DFT results

[r2SCAN+rVV10] Ag5Mg4Zr (P4/mmm) (remark: doubtful: it includes the strain energy of another functional's geometry): enthalpy of formation = -0.16 eV/atom
[MACE-MPA-0 (machine-learned potential)] La3Co2NiSn3 (P-62m): K_0 = 73 GPa